DFT results

- OOH adsorbed on Ru(0001) precovered with 3.1 Me-amd per nm², 1.59 nm² cell, Me-amd: N,N'-dimethylacetamidinate: optB88-vdW//rev-vdW-DF2 (remark: the same calculation in rev-vdW-DF2 missed its lab check on clean surfaces; an adsorbed state may be short-lived; a bond is so stretched that an adsorbate may be little more than its pieces; includes a transfer of charge that depends on the cell, and is probably overstated; the clean surface was searched harder than the layer; the clean surface's cell may differ in width) shift in adsorption energy vs. the clean surface (positive if weaker) 0.24 eV
- CH2OH adsorbed on Rh(111) precovered with 1.9 (MeCp) per nm², 1.57 nm² cell: rev-vdW-DF2 (remark: this method missed its lab check on clean surfaces; the clean surface's cell may differ in width) shift in adsorption energy vs. the clean surface (positive if weaker) 0.13 eV